First-principles data

Calculations on the (10-10) face of IrCo (space group P6_3/mmc) (thickness t = 9.2 Å) with DFT (PBE) (remark: not the ground state) yield a nearest-neighbor distance averaged over all atoms of 2.556 Å, a separation of the film's two opposite outermost atomic planes of 8.056 Å and a separation of the closest pair of atoms of 2.491 Å.

With DFT (r2SCAN), we obtain for N substituting for O (site 5 of 5) in TiSiO4 (space group C2) (4.17% N) a cell spin magnetic moment of 1 Bohr magnetons and a maximum atom-resolved spin moment of 0.542 Bohr magnetons.